First-principles data

- rhombohedral ZnGeO$_{3}$(0001) on a trigonal HfS$_{2}$(0001) substrate: r2SCAN+rVV10 with HSE06 band edges valence band step from HfS$_{2}$ to ZnGeO$_{3}$ 0.19 eV, conduction band step from HfS$_{2}$ to ZnGeO$_{3}$ 2.81 eV
- TiCu on Ga2AsSb(110): r2SCAN with HSE06 band edges (remark: this method failed its lab check) Schottky barrier to the conduction band -0.05 eV, Schottky barrier to the valence band 0.46 eV